First-principles data

* Si(111)-F surface with 3.5 nm⁻² of additional adsorbed F on top of one F per top Si atom, removal of one surface atom as SiF4(g), 1.15 nm² surface cell: RPBE//r2SCAN+rVV10 (remark: not checked against measurements; a rebuilt layer, which a real surface needn't reach; an upper bound) lowest removal energy found among the sites, with any ligands supplied by the surface 1.16 eV
* initially bare Ru(10-10), after adsorbing 26.2 F per nm², removal of one surface atom as RuF5(g), 0.92 nm² cell: rev-vdW-DF2//r2SCAN+rVV10 (remark: not checked against measurements; a rebuilt layer, which a real surface needn't reach; an upper bound; its electronic state is in doubt) lowest removal energy found among the sites, with any ligands supplied by the surface 2.08 eV